DFT results

[CHGNet 0.3.0 (machine-learned potential)] SrRh2As2 in I4/mmm, +3.6% uniaxial strain along [001] (remark: without LO-TO splitting): ω_max(Γ) = 201 1/cm
[BLYP] Ca2AuMg in P4/mmm: formation energy per atom = -0.53 eV atom⁻¹